First-principles data

At the RPBE//rev-vdW-DF2 level, H/Al$_3$Ta(110) (adatom, Al-terminated surface, preadsorbed C at 10.0 nm⁻²) (1.4 nm² of surface per periodic cell) (remark: the same calculation in rev-vdW-DF2 missed its lab check on clean surfaces; the surface itself rearranges; the layer rearranges into a lower form than its reference; may include a further rebuilding of the surface) shows a formation energy referenced to gas-phase H$_2$ of -0.28 eV and a shift in adsorption energy vs. the clean surface (positive if weaker) of -0.42 eV. At the RPBE//rev-vdW-DF2 level, CF$_2$C(O)CC(CF$_2$)O on η2-CuAl(001) with mixed Al/Cu termination (cell axes ordered b < c < a) (remark: the same calculation in rev-vdW-DF2 missed its lab check) shows a ΔE$_f$ [H$_2$O(g)/CH$_4$(g)/HF(g)/H$_2$(g) reference] of 10.82 eV. At the PBEsol on HSE06 geometries level, Mn on Ti's site in tetragonal SrTiO3 (I4/mcm) (charge 0, spin 3/2, about C1 symmetry, nucleus: Ti with 6 O at 1.87 to 2.04 Å, 3.87 Å from the atom with the most spin, mean of 3 alike) (remark: some of the distortion may be the host's own; its structure isn't quite that of the measured centre) shows a Voronoi atomic spin population ρ of 0.006 electrons. According to PBEsol on HSE06 geometries, Ti on Zr's site next to interstitial F in monoclinic ZrO2 (P21/c) (charge -2, spin 1/2, about C1 symmetry, nucleus: Ti with 7 O at 1.97 to 2.44 Å, part of the defect and with the most spin) (remark: transition-metal guests' couplings missed their lab check; the orbital term is left out, and may be large) has a dipolar hyperfine constant T for ⁴⁷Ti (A∥ = a$_{iso}$ + 2T) of 12.5 MHz.